First-principles data

* O at the (11-21)[1-100] symmetric tilt grain boundary in hcp Ti, most stable interstitial site, one solute atom per 0.74 nm²: r2SCAN (remark: this method missed its lab check) segregation energy relative to an interstitial site in bulk Ti (negative = favorable segregation) 0.02 eV